When CsPt₂Te₃ (space group No. 166) is calculated with r2SCAN+rVV10, the bulk over shear modulus is 1.81, the longitudinal sound speed is 2.48 km/s, the transverse sound speed is 1.40 km/s, the mean sound speed is 1.55 km/s, the Debye temperature is 145 K and the minimum lattice thermal conductivity is 0.29 W/(m K).